ωB97X-D3(BJ) gives gaseous Hf(NEtMe)3⁻ (singlet, anion of: tris(ethylmethylamido)hafnium) (remark: more diffuse functions might bind the anion more) a charge on the Hf atom from Hirshfeld population analysis (HPA) of 0.18 e and a Hirshfeld charge on each ethylmethylamido ligand of -0.39 e.

ωB97X-D3(BJ) predicts that gaseous HfOF2 (name: difluorooxohafnium) has a charge on the Hf atom from Hirshfeld population analysis (HPA) of 1.12 e, a charge on the O atom from Hirshfeld population analysis (HPA) of -0.51 e and a partial charge per F atom (Hirshfeld) of -0.30 e.

ωB97X-D3(BJ) gives gaseous Hf(NMe2)3(NEtMe) (name: tris(dimethylamido)(ethylmethylamido)hafnium) a charge on the Hf atom from Hirshfeld population analysis (HPA) of 0.70 e, a net charge on each dimethylamido ligand from Hirshfeld population analysis of -0.18 e and a stockholder (Hirshfeld) charge on the ethyl(methyl)amido ligand of -0.14 e.

ωB97X-D3(BJ) gives gaseous HfF(NH2)⁺ (doublet, cation of: amidofluorohafnium) a charge on the Hf atom from Hirshfeld population analysis (HPA) of 1.17 e, a charge on the F atom from Hirshfeld population analysis (HPA) of -0.19 e, a Hirshfeld fragment charge of the amide (NH2) ligand of 0.02 e, a Hirshfeld spin density on Hf of 0.98, a Hirshfeld spin density on F of 0.01 and a sum of Hirshfeld atomic spin populations over the amido ligand of 0.01.